Calculated properties

monoclinic RuAlO₄ (P2₁/c, No. 14) by a test of r²SCAN+rVV10's magnetic order (no splitting calculated) -> HSE06 mean altermagnetic band splitting 0.000 eV
tetragonal cobalt tantalate (P4₂/mnm, No. 136) by a test of r²SCAN+U's magnetic order (no splitting calculated) -> HSE06 mean altermagnetic band splitting 0.000 eV
orthorhombic CrCo₂Br₆ (Pnnm, No. 58) by a study of an altermagnet's splitting in HSE06 (with r²SCAN+U+rVV10's k-mesh correction) -> HSE06 mean altermagnetic band splitting 0.128 eV
orthorhombic FeZnO₂ (Pna2₁, No. 33) by a study of an altermagnet's splitting in HSE06 (with PBE+U's k-mesh correction) -> HSE06 mean altermagnetic band splitting 0.009 eV
tetragonal MoBaO₃ (P4/mbm, No. 127) by a test of r²SCAN+U's magnetic order (no splitting calculated) -> HSE06 mean altermagnetic band splitting 0.000 eV
FeF2 (C2/m) by a test of r²SCAN+U's magnetic order (no splitting calculated) -> HSE06 mean altermagnetic band splitting 0.000 eV
tetragonal Mn₄NBr₅ (I4̄, No. 82) by a test of r²SCAN+U+rVV10's magnetic order (no splitting calculated) -> HSE06 mean altermagnetic band splitting 0.000 eV
orthorhombic cobalt hydroxide (P2₁2₁2₁, No. 19) by a study of an altermagnet's splitting in HSE06 (with r²SCAN's k-mesh correction) -> HSE06 mean altermagnetic band splitting 0.010 eV
NiMn2F6 (P42/mnm) by a study of an altermagnet's splitting in HSE06 (with r²SCAN+U's k-mesh correction) (remark: from a coarse k-mesh) -> HSE06 mean altermagnetic band splitting 0.052 eV
monoclinic CoAgF₅ (C2/c, No. 15) by a study of an altermagnet's splitting in HSE06 (with r²SCAN+rVV10's k-mesh correction) -> HSE06 mean altermagnetic band splitting 0.023 eV
MnWO4 (I41md) by a test of r²SCAN+U's magnetic order (no splitting calculated) -> HSE06 mean altermagnetic band splitting 0.000 eV
triclinic FeO₂H₂F (P1, No. 1) by a test of r²SCAN's magnetic order (no splitting calculated) -> HSE06 mean altermagnetic band splitting 0.000 eV
MnVO3F (Cc) by a test of r²SCAN+U's magnetic order (no splitting calculated) -> HSE06 mean altermagnetic band splitting 0.000 eV
double perovskite RuLuBa₂O₆ by a test of r²SCAN's magnetic order (no splitting calculated) -> HSE06 mean altermagnetic band splitting 0.000 eV
NaLi(O2)2 (C2) by a test of r²SCAN's magnetic order (no splitting calculated) -> HSE06 mean altermagnetic band splitting 0.000 eV
orthorhombic CrMnS₂ (Pmma, No. 51) by a test of r²SCAN's magnetic order (no splitting calculated) -> HSE06 mean altermagnetic band splitting 0.000 eV
monoclinic TcVI₆ (P2₁/m, No. 11) by a test of r²SCAN+rVV10's magnetic order (no splitting calculated) -> HSE06 mean altermagnetic band splitting 0.000 eV
Ba3LaCu3NiO8 (C2/c) by a study of an altermagnet's splitting in HSE06 (with r²SCAN's k-mesh correction) (remark: from a coarse k-mesh) -> HSE06 mean altermagnetic band splitting 0.031 eV
monoclinic Th₂FeS₅ (C2/c, No. 15) by a study of an altermagnet's splitting in HSE06 (with r²SCAN's k-mesh correction) -> HSE06 mean altermagnetic band splitting 0.055 eV
orthorhombic rubidium tetrachlorocuprate (Cmce, No. 64) by a test of r²SCAN's magnetic order (no splitting calculated) -> HSE06 mean altermagnetic band splitting 0.000 eV
cubic manganese pyroantimonate (Fd3̄m, No. 227) by a test of r²SCAN+U's magnetic order (no splitting calculated) -> HSE06 mean altermagnetic band splitting 0.000 eV
orthorhombic iron phosphate (C222₁, No. 20) by a study of an altermagnet's splitting in HSE06 (with r²SCAN+U's k-mesh correction) -> HSE06 mean altermagnetic band splitting 0.040 eV
orthorhombic AlFe₂O₄ (Imma, No. 74) by a test of r²SCAN+U's magnetic order (no splitting calculated) -> HSE06 mean altermagnetic band splitting 0.000 eV
Li2Fe3RuO8 (C2/m) by a test of r²SCAN+U's magnetic order (no splitting calculated) -> HSE06 mean altermagnetic band splitting 0.000 eV